## tricalcium uranate [R-3, rhombohedral]
DFT (r2SCAN) results
electronic permittivity by r2SCAN: 3.56

## Al2Ge2O7 [C2/c, monoclinic]
DFT (r2SCAN) results
electronic permittivity by r2SCAN: 2.97

## AuIn5Se4S4 [Cmm2]
DFT (r2SCAN) results
electronic permittivity by r2SCAN: 6.92

## Ca2Y2Al4O11 [Cm]
DFT (r2SCAN) results
electronic permittivity by r2SCAN: 3.56

## Na3AlAs2 [Ibam, orthorhombic]
DFT (r2SCAN) results
electronic permittivity by r2SCAN: 6.43

## TlErS2 [R-3m, rhombohedral]
DFT (r2SCAN) results
electronic permittivity by r2SCAN: 6.58

## HfSnO4 [P2/c, monoclinic]
DFT (r2SCAN) results
electronic permittivity by r2SCAN: 4.23

## skutterudite Ge3Ir2Se3
DFT (r2SCAN) results
electronic permittivity by r2SCAN: 13.57

## cubic scandia
DFT (r2SCAN) results
electronic permittivity by r2SCAN: 4.26
expt.: electronic permittivity = 3.96 (square of refractive index)

## Zn2AsN3 [Cmc21, orthorhombic]
DFT (r2SCAN) results
electronic permittivity by r2SCAN: 5.76

## SrAg2GeS4 [I222, orthorhombic]
DFT (r2SCAN) results
electronic permittivity by r2SCAN: 6.08

## olivine-type CaYGaO4
DFT (r2SCAN) results
electronic permittivity by r2SCAN: 3.42